{"formula": "Ta(N(CH3)2)5(NH) adsorbed on N-terminated ε-TaN(10-11)", "xc": "rev-vdW-DF2", "r_max(C–N), adsorbate-internal bonds [Å]": 1.47, "intra-adsorbate C–H bond length [Å]": 1.16}